At the DFT (r2SCAN) level, a Ga atom (with a share of the trapped electrons; neighbours O at 1.83, 1.88 and 1.88 Å; nearest metal In at 2.74 Å; 6.31 Å from the defect) at interstitial H (charge -1; as a hydroxyl; nearest metals In at 2.7 Å, In at 2.8 Å, In at 2.8 Å, Ga at 2.8 Å and Ga at 2.9 Å) in low-density non-crystalline InGaZnO4 (mass density 4.75 g/cm³) (remark: not checked against measurements; a learned potential made the glass; it may ionize in a larger cell; metals trap two of the electrons, and in HSE06 such forms are almost never as stable as charge +1; includes a lasting rearrangement of the glass; without the cell's charged background, about 0.2 eV higher per unit of positive charge; with the core hole its sign may differ) shows a Ga 1s XPS binding energy shift (initial-state approximation) referenced to the mean of all Ga sites in the defect-free film of 0.05 eV and a ΔE_B(Ga 1s, initial state) with respect to the same site in the defect-free cell of -0.19 eV.